Calculated properties

Nb2O5 [C2/c], (101) surface | r2SCAN (remark: on (101), with the saddle 0.69 eV below the gas) | E_a(H₂O(g) dissociative adsorption, this run's XC functional): 0.00 eV